DFT results

r²SCAN gives the Zn-Ga-Al compound ZnGaAl2 (P4/mmm) an absolute value of the nuclear quadrupole coupling constant of gallium of 8.13 MHz, a highest Ga NQR frequency of 4.07 MHz, a Vzz(Al) of 0.41 ×10²¹ V/m², an electric field gradient asymmetry η at the aluminum nucleus of 0.00, an absolute value of the nuclear quadrupole coupling constant of aluminum of 1.45 MHz and a highest Al NQR frequency of 0.436 MHz.